1. a single Cu adatom on Pt(111) with a quarter monolayer of O: RPBE (remark: the same calculation in r2SCAN+rVV10 missed its lab check on metal adatoms; the added element's arrangement is assumed) Ead, free-atom reference (negative for exothermic adsorption) -2.287 eV
2. reaction CoCp(CO)2* + O* → Co(CO)2* + cyclo[CH(O)CHCHCHCH]* on Co(0001): r2SCAN+rVV10//rev-vdW-DF2 (remark: the same calculation in rev-vdW-DF2 missed its lab check; its magnetic state may differ from rev-vdW-DF2's; the path may rise further; a lower path, on which other bonds change too, may exist; only an estimate, as no saddle converged) ETS − EIS, with the reactants adsorbed separately as the initial state 2.74 eV
3. gas-phase dissociative electron attachment e⁻ + ScH(NMe2)2 → Sc(NMe2)2⁻ + H: B2GP-PLYP-D3(BJ)//ωB97X-D3(BJ) (remark: not checked against measurements) thermodynamic energy threshold E_thr at 0 K 2.56 eV
4. amorphous Al2O3 with 7.2 F per nm², surface Al atom (bonded to 4 O and F, and to O of the adsorbate; 1.8 Å below the adsorbate-free surface's top heavy atom) beside intact adsorbed RuO4, coverage 0.90 per nm²: PBEsol ΔSCF on r2SCAN+rVV10 geometries (remark: its lab check passed, but had no case like this; one small patch, and a learned potential made the glass; the surface is metastable, as it has a lower form; its calibration, in a metal, may not carry over) BE(Al 2p3/2) relative to E_vac of the surface prior to adsorption (single-line experimental calibration) 81.52 eV
5. gaseous ZnEt(SMe), name: ethyl(methanethiolato)zinc: G0W0@ωB97X-D3(BJ)//ωB97X-D3(BJ) (remark: not checked against measurements) binding energy of occupied level 8 counted down from the HOMO, degenerate levels counted once 14.8 eV, binding energy of occupied level 9 counted down from the HOMO, degenerate levels counted once 14.9 eV, binding energy of occupied level 10 counted down from the HOMO, degenerate levels counted once 16.9 eV, binding energy of occupied level 11 counted down from the HOMO, degenerate levels counted once 17.0 eV, binding energy of occupied level 12 counted down from the HOMO, degenerate levels counted once 19.9 eV, binding energy of occupied level 13 counted down from the HOMO, degenerate levels counted once 20.1 eV
6. V_N–2F complex near the interface of Si3N4 on the polar GaN faces, interface 2, GaN (000-1) (N face)/amorphous Si3N4, d = 1.4 Å into the Si3N4: r2SCAN (remark: one site in one model; not checked against measurements) passivation energy gain relative to 2 free F atoms (positive = bound), for charge +1 both with and without the added atoms 9.64 eV, passivation energy gain relative to 2 free F atoms (positive = bound), for charge 0 both with and without the added atoms 9.79 eV, passivation energy gain relative to 2 free F atoms (positive = bound), for charge -1 both with and without the added atoms 10.55 eV, energy gained on binding 2 isolated fluorine atoms, Fermi level at the VBM of GaN 9.76 eV, E_bind (positive = bound) referenced to 2 F atoms in vacuum, EF = (E_VBM + E_CBM)/2 of GaN 9.64 eV, binding energy vs. 2 free F atoms (bound if > 0), Fermi energy at the conduction-band minimum of GaN 10.55 eV
7. Ge(100)-(2×1), with one SH and one H on each dimer, and every SH on the same side of the row, surface S atom (bonded to Ge, and to Al of the adsorbate; 0.1 Å below the adsorbate-free surface's top heavy atom) beside the adsorbed product of the step S-H* + AlMe3 → S-AlMe2* + CH4, coverage 0.78 per nm²: r2SCAN ΔSCF on r2SCAN+rVV10 geometries (remark: its lab check passed, but had no case like this; the product may have lower forms) BE(S 2p3/2) relative to E_vac of the surface prior to adsorption (single-line experimental calibration) 165.99 eV
8. amorphous In-Ga-Zn oxide (In:Ga:Zn = 2:1:1), O atom (bonded to 2 Ga and 1 Zn; 3.53 Å from the defect) at an O vacancy (charge +2; the missing O was bonded to 3 In and 1 Zn; nearest metals In at 2.2 Å, In at 2.4 Å, In at 2.4 Å, Zn at 2.9 Å and Ga at 3.5 Å): r2SCAN (remark: not checked against measurements; a learned potential made the glass; includes a lasting rearrangement of the glass; without the cell's charged background, about 0.2 eV higher per unit of positive charge; with the core hole its sign may differ) initial-state oxygen 1s core-electron binding energy minus its mean value in the film without defects -0.31 eV, ΔEB(O 1s, initial state) with respect to the same site in the defect-free cell -0.05 eV